Calculated properties

Task: estimate the r²SCAN+rVV10 result for the etch step (*Si)SiF3 + H2O(g) → *SiH + SiF3(OH)(g) (H2O breaking the last Si-Si back bond; once the site has reacted with 2 F2) on dimerized Si(100)-(2×1) with one terminal Si-F bond per dimer atom (1.18 nm² supercell) (remark: not checked against measurements).
Answer: binding energy of the reactant to the surface (negative if bound) -0.42 eV

Task: estimate the rev-vdW-DF2//r²SCAN+rVV10 result for the etch step (*O)2SiF2 + HCl(g) → (*O)SiClF2 + *OH (HCl breaking the Si-O back bond) on a-SiO2 surface, OH coverage 4.1 nm⁻² (site with one Si atom initially bonded to two F (1.58, 1.58 Å) and two O (1.59, 1.61 Å), 1.45 nm² surface cell) (remark: not checked against measurements; one patch of a glass that a learned potential made; one site of one small amorphous model; the reference surface relaxed to a lower form; the surface is metastable, as it has a lower form).
Answer: initial-state adsorption energy E_ads (negative values indicate binding) -0.32 eV, ΔE from the separated reactants to the product 0.28 eV and reaction energy from the separated reactants to the product, at the best site found -0.04 eV